## Y<sub>6</sub>Cu<sub>2</sub>In (space group Immm, no. 71)
r²SCAN results
μ_0M_s: 0.023 T
spin polarization of the density of states at the Fermi level: -19 %